Calculated properties

TiW₂Mn intermetallic [F4̄3m], (110) face, film thickness 8.6 Å
functional: PBEsol+DMFT
computed VBM–CBM gap: 0.00 eV

Cu₃K₂Ge₅O₁₄ [P1̄]
functional: HSE06 hybrid DFT
remark: doubtful: it includes the strain energy of another functional's geometry
formation energy from the elements: -1.53 eV/atom

francium thallium rhodium fluoride Fr₂TlRhF₆ [Fm3̄m], (110) face, film thickness 6.5 Å
functional: r2SCAN meta-GGA
ionization potential (IP): 4.98 eV

titanium platinum germanide Ti₆PtGe₂ [P6̄2m], (101̄0) face, film thickness 12.4 Å
functional: DFT (PBEsol)
DOS near E_F (about ±0.2 eV): 1.263 states/eV per atom

La2Mn2O3Se2 [I4/mmm]
functional: r2SCAN meta-GGA
remark: not the ground state
V/N: 18.2 Å3/atom

AgInSTe [Cc]
functional: DFT-LDA
computed lowest direct bandgap: 0.189 eV

YRhZn₃Cd intermetallic [R3m]
functional: r2SCAN meta-GGA
bulk modulus: 99 GPa

CdZn2S2Te [P3m1], (11-20) surface, 10.2 Å film
functional: HSE06 hybrid DFT
electron affinity (EA): 3.65 eV